First-principles data

[r2SCAN+rVV10] Tl2CdBr4 in Pbam: Tl-site V_zz = -6.20 ×10²¹ V/m², asymmetry parameter η of the Tl EFG tensor = 0.38, Cd-site V_zz = -4.65 ×10²¹ V/m², asymmetry parameter η of the Cd EFG tensor = 0.63
[DFT (r2SCAN)] tetragonal Al1 In1 Sc1 Zr1 in P4mm: Sc-site V_zz = 0.27 ×10²¹ V/m², asymmetry parameter η of the Sc EFG tensor = 0.00, abs(C_Q) for Sc = 1.45 MHz, Sc NQR frequency ν_NQR (highest line) = 0.310 MHz, Zr-site V_zz = 3.20 ×10²¹ V/m², asymmetry parameter η of the Zr EFG tensor = 0.00
[DFT (r2SCAN)] rhombohedral In1 Rh1 Sn1 Sr1 in R3m: In-site V_zz = 17.3 ×10²¹ V/m², asymmetry parameter η of the In EFG tensor = 0.00, abs(C_Q) for In = 324 MHz, In NQR frequency ν_NQR (highest line) = 54.0 MHz, Sn-site V_zz = 6.94 ×10²¹ V/m², asymmetry parameter η of the Sn EFG tensor = 0.00
[r2SCAN+rVV10] orthorhombic Fr1 Sb1 Te3 Zn1 in Cmcm: Fr-site V_zz = 13.6 ×10²¹ V/m², asymmetry parameter η of the Fr EFG tensor = 0.21, Zn-site V_zz = -2.40 ×10²¹ V/m², asymmetry parameter η of the Zn EFG tensor = 0.26, abs(C_Q) for Zn = 7.08 MHz, Zn NQR frequency ν_NQR (highest line) = 2.10 MHz
[DFT (r2SCAN)] cubic Au3 Sb1 in Pm-3m: Sb-site V_zz = 0.00 ×10²¹ V/m²
[DFT (r2SCAN)] Hf2ZrMo in P4/mmm: Hf-site V_zz = 7.92 ×10²¹ V/m², asymmetry parameter η of the Hf EFG tensor = 0.00, abs(C_Q) for Hf = 645 MHz, Hf NQR frequency ν_NQR (highest line) = 138 MHz, Zr-site V_zz = -2.13 ×10²¹ V/m², asymmetry parameter η of the Zr EFG tensor = 0.00
[r2SCAN+rVV10] tetragonal Bi4 Ni1 Pa2 in P-4m2: Ni-site V_zz = 1.46 ×10²¹ V/m², asymmetry parameter η of the Ni EFG tensor = 0.00, abs(C_Q) for Ni = 5.72 MHz, Ni NQR frequency ν_NQR (highest line) = 2.86 MHz
[r2SCAN+U] tetragonal Fe1 Mg30 O32 Zn1 in P4/mmm: Zn-site V_zz = 0.185 ×10²¹ V/m², asymmetry parameter η of the Zn EFG tensor = 0.40, abs(C_Q) for Zn = 0.546 MHz, Zn NQR frequency ν_NQR (highest line) = 0.159 MHz, Fe-site V_zz = 19.8 ×10²¹ V/m², asymmetry parameter η of the Fe EFG tensor = 0.08
[DFT (r2SCAN)] orthorhombic Ga10 La3 Ni1 in Pmmm: Ni-site V_zz = -2.76 ×10²¹ V/m², asymmetry parameter η of the Ni EFG tensor = 0.37, abs(C_Q) for Ni = 10.8 MHz, Ni NQR frequency ν_NQR (highest line) = 5.53 MHz
[r2SCAN+rVV10] monoclinic Li1 Na2 Pa1 Se4 in P2/m: Li-site V_zz = 0.014 ×10²¹ V/m², asymmetry parameter η of the Li EFG tensor = 0.76, abs(C_Q) for Li = 0.013 MHz, Li NQR frequency ν_NQR (highest line) = 0.007 MHz, Pa-site V_zz = -22.5 ×10²¹ V/m², asymmetry parameter η of the Pa EFG tensor = 0.79
[DFT (r2SCAN)] tetragonal Ag1 C1 Sc1 Y2 in P4/mmm: Y-site V_zz = -21.0 ×10²¹ V/m², asymmetry parameter η of the Y EFG tensor = 0.10, Sc-site V_zz = -14.6 ×10²¹ V/m², asymmetry parameter η of the Sc EFG tensor = 0.00, abs(C_Q) for Sc = 77.8 MHz, Sc NQR frequency ν_NQR (highest line) = 16.7 MHz
[DFT (r2SCAN)] TaRuPd2 in P4/mmm: Ta-site V_zz = 3.11 ×10²¹ V/m², asymmetry parameter η of the Ta EFG tensor = 0.00, abs(C_Q) for Ta = 238 MHz, Ta NQR frequency ν_NQR (highest line) = 51.0 MHz, Ru-site V_zz = -5.17 ×10²¹ V/m², asymmetry parameter η of the Ru EFG tensor = 0.00
[DFT (r2SCAN)] tetragonal yttrium titanium oxysulfide in I4/mmm: Y-site V_zz = 2.75 ×10²¹ V/m², asymmetry parameter η of the Y EFG tensor = 0.00, Ti-site V_zz = 2.88 ×10²¹ V/m², asymmetry parameter η of the Ti EFG tensor = 0.00, abs(C_Q) for Ti = 17.2 MHz, Ti NQR frequency ν_NQR (highest line) = 3.69 MHz
[DFT (r2SCAN)] YBiCu2O2S2 in P4mm: Y-site V_zz = 4.54 ×10²¹ V/m², asymmetry parameter η of the Y EFG tensor = 0.00, Bi-site V_zz = -17.3 ×10²¹ V/m², asymmetry parameter η of the Bi EFG tensor = 0.00, abs(C_Q) for Bi = 177 MHz, Bi NQR frequency ν_NQR (highest line) = 29.5 MHz
[r2SCAN+rVV10] monoclinic Cd1 F3 In1 in C2/m: Cd-site V_zz = 2.18 ×10²¹ V/m², asymmetry parameter η of the Cd EFG tensor = 0.41, In-site V_zz = -8.02 ×10²¹ V/m², asymmetry parameter η of the In EFG tensor = 0.61, abs(C_Q) for In = 150 MHz, In NQR frequency ν_NQR (highest line) = 24.2 MHz
[DFT (r2SCAN)] LiBa3TaO6 in R-3c: O-site V_zz = -0.68 ×10²¹ V/m², asymmetry parameter η of the O EFG tensor = 0.14, abs(C_Q) for O = 0.418 MHz, O NQR frequency ν_NQR (highest line) = 0.125 MHz